Simulation summary

According to PBE+D3(BJ), 2H-SiC (initial structure: wurtzite) has an energy relative to the P3m1 structure of 3.76 meV/atom.